rearranged form of amorphous SiO2 with F, one impact of a neutral 15 eV Ar atom, incident along the normal, aimed at a point 0.1 Å from the highest Si atom, on a line that passes 0.89 Å from F 0.8 Å above the top and 0.10 Å from Si 0.4 Å below the top, slab at 0 K, depths below the host's highest atom, negative above it / r2SCAN molecular dynamics (remark: the total energy wasn't well conserved; one trajectory, not a mean; a learned potential made the glass) / kinetic energy of the slab (at 1.3 fs) 0.00 eV / kinetic energy of the slab (at 8.9 fs) 0.00 eV / kinetic energy of the slab (at 16.7 fs) 0.08 eV / kinetic energy of the slab (at 25.5 fs) 2.75 eV / kinetic energy of the slab (at 39.3 fs) 6.77 eV / kinetic energy of the slab (at 65.9 fs) 4.17 eV
InGaZnO4 (amorphous), O atom (bonded to 2 In and 1 Zn; to 2 In and 2 Zn without the defect; 2.62 Å from the defect) at an O vacancy (charge +2; the missing O was bonded to 3 In and 1 Zn; nearest metals Zn at 1.7 Å, In at 2.2 Å, In at 2.3 Å, Ga at 3.1 Å and Ga at 3.3 Å) / HSE06 on r2SCAN geometries (remark: such values missed their lab check; a learned potential made the glass; includes a lasting rearrangement of the glass; the sign means little, as η is near 1) / quadrupole coupling C_Q of ¹⁷O 4.54 MHz